First-principles data

At the SevenNet-l3i5 (machine-learned potential) level, MgLu2HfO6 [R3] shows an elastic constant C44 of 70.26 GPa, a Poisson's ratio (Hill average) of 0.290, a longitudinal speed of sound in a polycrystal of 5.273 km/s, a transverse speed of sound in a polycrystal of 2.869 km/s and an elastic Debye temperature of 409.4 K.

At the PET-OMAD-S+D3(BJ) (machine-learned potential) level, InSb5Te9 [P3m1] shows an elastic constant C44 of 30.59 GPa and a Poisson's ratio (Hill average) of 0.326.

At the MACE-MPA-0 (machine-learned potential) level, Ba2Ca2As2O [I4/mmm] shows an elastic constant C44 of 22.52 GPa, a Poisson's ratio (Hill average) of 0.209, a longitudinal speed of sound in a polycrystal of 4.161 km/s, a transverse speed of sound in a polycrystal of 2.524 km/s and an elastic Debye temperature of 274.5 K.

According to DFT-r2SCAN, CaCoNiSi2 [I-4m2] has an elastic constant C44 of 90.56 GPa, a Poisson's ratio (Hill average) of 0.252, a longitudinal speed of sound in a polycrystal of 6.590 km/s, a transverse speed of sound in a polycrystal of 3.795 km/s and an elastic Debye temperature of 509.9 K.

According to PET-MAD-S 1.6+D3(BJ) (machine-learned potential), CdHg3Se4 [R3m] has an elastic constant C44 of 10.38 GPa, a Poisson's ratio (Hill average) of 0.385, a longitudinal speed of sound in a polycrystal of 2.979 km/s, a transverse speed of sound in a polycrystal of 1.289 km/s and an elastic Debye temperature of 141.1 K.

According to SevenNet-l3i5+D3(BJ) (machine-learned potential), ZrSn3SSe7 [P3m1] has an elastic constant C44 of 8.78 GPa and a Poisson's ratio (Hill average) of 0.274.

According to DFT-HSE06, PtCuGaCd [F-43m] has an elastic constant C44 of 26.18 GPa and a Poisson's ratio (Hill average) of 0.459.

At the PET-OMat-S (machine-learned potential) level, La2Li3AlPb4 [P-4m2] shows an elastic constant C44 of 24.52 GPa, a Poisson's ratio (Hill average) of 0.265, a longitudinal speed of sound in a polycrystal of 3.121 km/s, a transverse speed of sound in a polycrystal of 1.764 km/s and an elastic Debye temperature of 200.0 K.

According to SevenNet-0 (machine-learned potential), BaRuF6 [R-3m] has an elastic constant C44 of 11.12 GPa, a Poisson's ratio (Hill average) of 0.368, a longitudinal speed of sound in a polycrystal of 3.614 km/s, a transverse speed of sound in a polycrystal of 1.653 km/s and an elastic Debye temperature of 223.0 K.

At the MACE-MPA-0 (machine-learned potential) level, MoFeCo4Al2 [R-3m] shows an elastic constant C44 of 56.08 GPa, a Poisson's ratio (Hill average) of 0.377, a longitudinal speed of sound in a polycrystal of 6.406 km/s, a transverse speed of sound in a polycrystal of 2.846 km/s and an elastic Debye temperature of 416.8 K.

At the EAM (force field) level, NiAg6Al [P4/mmm] shows an elastic constant C44 of 51.39 GPa and a Poisson's ratio (Hill average) of 0.351.

According to PET-OMAD-S (machine-learned potential), YTiVIr2 [I-4m2] has an elastic constant C44 of 43.94 GPa, a Poisson's ratio (Hill average) of 0.364, a longitudinal speed of sound in a polycrystal of 4.625 km/s, a transverse speed of sound in a polycrystal of 2.138 km/s and an elastic Debye temperature of 273.1 K.

According to EAM (force field), Co3Pt5 [P4/mmm] has an elastic constant C44 of 99.18 GPa, a Poisson's ratio (Hill average) of 0.370, a longitudinal speed of sound in a polycrystal of 4.415 km/s, a transverse speed of sound in a polycrystal of 2.007 km/s and an elastic Debye temperature of 283.5 K.

At the PET-OMat-S (machine-learned potential) level, lithium aluminum disulfide [I-42d] shows an elastic constant C44 of 35.59 GPa, a Poisson's ratio (Hill average) of 0.276, a longitudinal speed of sound in a polycrystal of 6.199 km/s, a transverse speed of sound in a polycrystal of 3.447 km/s and an elastic Debye temperature of 420.4 K.

At the DFT-r2SCAN level, HfMgTi2Sb2 [I4mm] shows an elastic constant C44 of 24.77 GPa, a Poisson's ratio (Hill average) of 0.323, a longitudinal speed of sound in a polycrystal of 4.445 km/s, a transverse speed of sound in a polycrystal of 2.275 km/s and an elastic Debye temperature of 274.8 K.

According to MACE-MPA-0+D3(BJ) (machine-learned potential), Cu2MgGeTe4 [I-4] has an elastic constant C44 of 18.31 GPa, a Poisson's ratio (Hill average) of 0.378, a longitudinal speed of sound in a polycrystal of 3.447 km/s, a transverse speed of sound in a polycrystal of 1.526 km/s and an elastic Debye temperature of 168.8 K.